First-principles data

DD-PBE0 on HSE06 geometries run on InGaZnO4 (P2/m, #10), F in an interstitial position (F_i), Ga and Zn ordered in rows, charge +2, spin 3/2, about Cs symmetry, nucleus: In with 6 O at 2.14 to 2.25 Å, 7.38 Å from the atom with the most spin, mean of 2 alike (remark: the sign means little, as η is near 1) finished: NQCC of ¹¹⁵In = 145 MHz
r²SCAN on HSE06 geometries run on c-In2O3, N-on-O substitution (NO), charge +2, spin 1/2, about C1 symmetry, nucleus: In with 5 O at 2.14 to 2.19 Å and 1 N at 2.29 Å, 2.29 Å from the atom with the most spin finished: NQCC of ¹¹⁵In = 117 MHz, site spin magnetisation (Voronoi-cell integration) = -0.003 electrons